Simulation summary

orthorhombic TiNiSi (Pnma), (010) surface, 5.4 Å film
functional: r²SCAN
density of states N(E) averaged over approximately E<sub>F</sub> ± 0.2 eV: 1.165 states/eV per atom

(001) B27 iron monoboride surface, t<sub>film</sub> = 6.0 Å
functional: GGA-PBEsol
density of states N(E) averaged over approximately E<sub>F</sub> ± 0.2 eV: 0.627 states/eV per atom
spin polarization near E<sub>F</sub>: -46.12 %
maximum site-projected spin moment: 1.999 μB